First-principles data

Crystal  Space group  Theory  Volume [Å³/atom]
Ir3Be2Si  P-3m1, no. 164  r2SCAN  11
RaBi2Te4  R-3m, no. 166  r2SCAN+rVV10  38
Mo2ZnN  P6_3/mmc, no. 194  PBEsol  12
Mg5Cd24SnSe30  C2, no. 5  HSEsol  28